{"formula": "CdPdLu", "sg": "No. 189", "xc": "r2SCAN", "formation energy [eV per atom]": -0.69}
{"formula": "AlYB4", "sg": "No. 65", "xc": "derived from the RPA on formation and cohesion (on PBEsol's orbitals)", "heat released on formation per unit weight in the random phase approximation [kJ/g]": 1.983}
{"formula": "LiBC2O6", "sg": "No. 122", "xc": "HSE06", "calculated band gap E_g [eV]": 7.14}
{"formula": "KMg2GaF6", "sg": "R3m", "xc": "r2SCAN", "calculated minimum vertical gap between the valence and conduction bands [eV]": 5.10}